Calculated properties

the study of a defect (r2SCAN+rVV10, against HSE06's band edges) run on SrTa2Sb2O9 [R32, No. 155], Cu at an interstitial site (Cu_i) finished: defect's formation energy in mid-gap, under the growth that favours it = 0.72 eV, mid-gap cost of interstitial Cu from its element = 0.72 eV